First-principles data

[TASK] In_Hf defect near the interface between amorphous HfO₂ and the amorphous InGaZn₄O₇ beneath it, 6.0 Å into the amorphous HfO2 from interface 2, at a site bonded to 6 O (remark: one site in one model; a metastable level in HSE06; involves a charge at which the stack's own anions bond to each other; the same calculation in HSE06 missed its lab check): transition level above valence band of amorphous InGaZn4O7 (+1/0) = 0.85 eV
[HSE] interstitial oxygen near the interface between amorphous Al₂O₃ and the underlying amorphous InGaZn₄O₇, 0.1 Å into the amorphous Al2O3 from interface 1, bonded to 2 O at charge +2, bonded to 2 Al + 3 Zn at charge -2 (remark: one site in one model; a metastable level; the glass itself may hold the carrier; its depth differs with its charge; this method missed its lab check): transition level above valence band of amorphous InGaZn4O7 (+2/+1) = 0.72 eV, transition level below conduction band of amorphous InGaZn4O7 (+2/+1) = 1.76 eV, transition level above valence band of amorphous Al2O3 (+2/+1) = 0.58 eV, transition level below conduction band of amorphous Al2O3 (+2/+1) = 4.86 eV